Computed values

DFT (PBE) gives a neutral vacant magnesium site (site 2 of 2) in ordered MgGe₀.₅Si₀.₅N₂ (space group I4̄) (40-atom supercell, referenced to the pure elements) (remark: doubtful: it includes the strain energy of another functional's geometry) a ΔE_f of 6.30 eV.
DFT (PBEsol) gives Ti₂CN(100) (space group Pmmn) (thickness t = 7.5 Å) a surface energy σ of 3.49 J m⁻².
DFT (PBEsol) predicts that the (11-20) surface of TaSi3C4 (space group P3m1) (7.9 Å film) has a mean NN distance of 1.863 Å, a vertical distance between the film's topmost and bottommost nuclei of 6.642 Å and a minimum interatomic distance of 1.770 Å.
DFT-LDA predicts that a neutral Ge vacancy (site 4 of 9) in Ge9Si (space group Cm) (30-atom cell) (remark: doubtful) has a cell spin magnetic moment of 0.107 μB and a highest spin moment of any atom of 0.022 μB.
DFT-LDA gives the (100) face of titanium iridium oxide TiIrO₄ (space group Cmmm) (thickness t = 12.7 Å) a mean NN distance of 1.901 Å, a vertical distance between the film's topmost and bottommost nuclei of 11.95 Å and a minimum interatomic distance of 1.829 Å.
DFT (PBE) predicts that SnGeO4 (space group Pmn21) has a cell parameter a of 3.082 Å, a b of 9.332 Å and a lattice parameter c of 4.630 Å.
SevenNet-0 (machine-learned potential) predicts that a neutral scandium-on-mercury antisite (site 1 of 2) in intermetallic ZrScHg₆ (space group P6̄m2) (24-atom supercell, referenced to the pure elements) has a ΔE_f of -0.84 eV.
DFT (PBE) predicts that ordered Ta₀.₂₅Nb₀.₇₅ (space group Fm3̄m) has a mean atomic volume of 18.1 Å³ per atom.